Formula & Symmetry & Functional & Net moment [μB/atom] \\
\hline
CoCrVO5 & C2/c & PBE+U & 0.00 \\